| crystal | space group | theory | min. NN distance for Au [Å] |
|---|---|---|---|
| Au2Ag3 | P2/m | r2SCAN | 2.887 |
| Au2Ag2Ga | C2/c | r2SCAN | 2.664 |
| Au3Cu | P21/m | r2SCAN | 2.786 |